With scalar-relativistic r2SCAN, we obtain for the Al + Br system (two neutral atoms in free space) (most stable electronic state found within the spin-unrestricted approach) a ⟨S²⟩ at 1.1 Å of 0.00, a ⟨S²⟩ at 1.2 Å of 0.00, a ⟨S²⟩ at 1.3 Å of 0.00, a ⟨S²⟩ at 1.4 Å of 0.00, a ⟨S²⟩ at 1.5 Å of 0.00 and a ⟨S²⟩ at 1.6 Å of 0.00.